{"compound": "Si(100)-(2×1), with one H on each dimer atom", "system": "etch step H(g) → H (on the site's neighbour Si), with the surface's Si-Si parted (the first reaction of H• near the Si-Si back bond of (*Si)2(*SiH)SiH; biaxially strained by -2%), 1.14 nm² cell", "method": "r2SCAN+rVV10", "change in the slab's outward dipole per simulation cell from the unreacted surface to the products before desorption [e Å]": -0.06}
{"compound": "Br-terminated Ge(100)-(2×1) (one Br per dimer atom)", "system": "etch step (*Ge)2(*GeBr)GeBr + HCl(g) → (*Ge)2GeBrCl + *GeHBr (HCl breaking the Ge-Ge dimer bond), 1.28 nm² surface cell", "method": "r2SCAN+rVV10", "change in surface-normal dipole per cell at the TS vs. the pre-reaction surface (outward positive) [e Å]": 0.03, "partial atomic charge (Hirshfeld) of the reacting Cl in the transition structure [e]": -0.01, "partial atomic charge (Hirshfeld) of the reacting H in the transition structure [e]": 0.01, "change in the slab's outward dipole per simulation cell from the unreacted surface to the products before desorption [e Å]": -0.03}